DFT results

Compound & Case & Method & q$_{Bader}$(Cl, reacting atom) at the TS [e] \\
\hline
hydroxylated bixbyite Y2O3(111), with 3.1 bridging OH per nm² & etch step *Y + *OH + HCl(g) + H2O(g) → *Y-Cl + H2O(g) + H2O(g) (HCl turning OH into H2O, with H2O as the proton's relay), surface unit cell of 1.94 nm² & r2SCAN+rVV10 & -0.60 \\